We ran ωB97X-D3(BJ) on gaseous Nb(SiH3)Cl4⁺ (doublet, rearranged, cation of: tetrachloro(silyl)niobium) and found that its d(Nb–Si) is 3.829 Å and its minimum Nb-Cl distance is 2.213 Å.